Computed values

r²SCAN+rVV10 run on hexagonal NaSc2ZrO2N2 (P63/mmc, no. 194) finished: shear modulus = 111 GPa, Young's modulus = 271 GPa
anisotropic Eliashberg theory in r²SCAN run on hexagonal Ti2VAl5B16 (P6/mmm, no. 191) finished: superconducting temperature by anisotropic Eliashberg theory in r2SCAN = 0.3 K
DFT (r2SCAN) run on PbGe2O6 (P321) finished: energy of formation = -1.52 eV/atom
DFT-PBEsol run on monoclinic Sc4SbI5 (C2/m, no. 12) finished: bulk modulus = 28 GPa